Simulation summary

Formula & Space group & Case & Functional & Remark & ΔE_sub [eV] \\
\hline
TaNbMo₂Al₁₂ & No. 47 & substitutional vanadium on the molybdenum site, sublattice concentration 1/4 & PET-OMAD-S (machine-learned potential) & - & -0.1 \\
Ti3InN4 & Pm-3m & S substituting for N (next to 6 Ti), 1 in 16 & PBEsol & doubtful & 0.7 \\
Ta₃Al₅ & No. 123 & Si_Al center (next to 6 Al and 6 Ta), sublattice concentration 1/20 & PET-OMAD-S (machine-learned potential) & - & 0.1 \\
ordered Mg₀.₅Zn₀.₅O & No. 156 & Ga_Zn center (site 2 of 2), sublattice concentration 1/8 & r2SCAN & - & 0.4 \\
In₅BN₄P₂ & No. 156 & Sn_In center (site 1 of 5), sublattice concentration 1/15 & LDA & doubtful: it includes the strain energy of another functional's geometry & 0.7 \\
Al2NP & P3m1 & S substituting for N, 1 in 9 & PBE+D3 & doubtful: it includes the strain energy of another functional's geometry & 0.1 \\
In₂AlAsSb₂ & No. 156 & Zn_Al center, sublattice concentration 1/4 & LDA & doubtful: it includes the strain energy of another functional's geometry & 0.6 \\
SrAgAs & No. 194 & Pb_Ag center, sublattice concentration 1/8 & PBE & doubtful: it includes the strain energy of another functional's geometry & 1.6 \\
Ga₂InBAs₄ & No. 6 & Sn_Ga center (site 1 of 2), sublattice concentration 1/8 & LDA & doubtful: it includes the strain energy of another functional's geometry & 0.9 \\
cuprite Cu₂O & - & Zn_Cu center, sublattice concentration 1/16 & r2SCAN & - & 0.4 \\
CdZn₄S₃Se₂ & No. 8 & As_Se center (site 2 of 2), sublattice concentration 1/6 & PET-OMat-S (machine-learned potential) & - & 1.9 \\
Ta₅NbN₆ & No. 8 & Zr_Ta center (site 4 of 4), sublattice concentration 1/10 & PET-OMat-S (machine-learned potential) & - & -0.9 \\
BaSi₆N₈O & No. 8 & Ga_Si center (next to 3 N and 1 O), sublattice concentration 1/12 & r2SCAN & - & 4.2 \\
alpha′-Ag3In & Pm-3m & Mg substituting for Ag, 1 in 24 & PBEsol & doubtful & -0.4 \\
MnFe2NiB2 & Fmm2 & Cu substituting for Mn, 1 in 6 & r2SCAN & doubtful: it includes the strain energy of another functional's geometry & 1.0 \\
Mg2ZnO3 & Immm & Cl substituting for O (site 1 of 2), 1 in 15 & PBEsol+D3(BJ) & doubtful: it includes the strain energy of another functional's geometry & 5.5 \\